Simulation summary

HSEsol+SOC run on Ti2WNi intermetallic in Fm-3m finished: incompressibility = 199 GPa
PBEsol run on Ti4Fe intermetallic in I4/m finished: incompressibility = 139 GPa
MACE-MPA-0 (machine-learned potential) run on VTiCN in P4mm finished: incompressibility = 267 GPa
PBEsol run on ordered HgS0.25Se0.75 in Pm finished: incompressibility = 53 GPa
PBEsol run on rubidium potassium palladium fluoride (Rb2KPdF6) in I4/m finished: incompressibility = 36 GPa
HSE12 run on TaPt3 intermetallic in Pm-3m finished: incompressibility = 293 GPa
rigid-ion Morse (force field) run on ZnSiO3 in R32 finished: incompressibility = 219 GPa [experiment: ZnSiO3 (clinopyroxene P21/c): bulk modulus 68 GPa (high-pressure phase)]
HSE06 run on YCo4Ga in F-43m finished: incompressibility = 90 GPa
PBEsol run on PtRhAl2 in I-4m2 finished: incompressibility = 198 GPa
PBEsol run on Ca4AgZn intermetallic in P4/mmm finished: incompressibility = 28 GPa
r2SCAN run on barium strontium sulfide (Ba2SrS3) in P-3m1 finished: incompressibility = 47 GPa
PBEsol run on radium magnesium fluoride (Ra2MgF6) in I4/mmm finished: incompressibility = 63 GPa
PET-OMAD-S (machine-learned potential) run on Sc2MoGa3 intermetallic in R-3m finished: incompressibility = 105 GPa
PBEsol run on MoCu2 intermetallic in R-3m finished: incompressibility = 191 GPa
PBEsol run on Ag2Zn3 intermetallic in P-3m1 finished: incompressibility = 90 GPa
PET-OMAD-S (machine-learned potential) run on lutetium indium gallium nitride (LuIn6GaN8) in P3m1 finished: incompressibility = 135 GPa
HSE06 run on Zr2Ta3Al in Cmmm finished: incompressibility = 145 GPa
MACE-MPA-0 (machine-learned potential) run on calcium iridium copper silicide (CaIrCuSi2) in I-4m2 finished: incompressibility = 108 GPa
PET-OMAD-S (machine-learned potential) run on Mg2CdZnTe4 in Pmm2 finished: incompressibility = 39 GPa
PBEsol run on Ir5Pt intermetallic in Cmmm finished: incompressibility = 368 GPa
PBEsol run on Y2O2ClI in P4mm finished: incompressibility = 31 GPa
MACE-MPA-0 (machine-learned potential) run on Ta6NiPt intermetallic in Pm-3 finished: incompressibility = 226 GPa
PBEsol run on AlPSSe3 in P1 finished: incompressibility = 22 GPa
PET-OMat-S (machine-learned potential) run on ZrVAg in P4/nmm finished: incompressibility = 100 GPa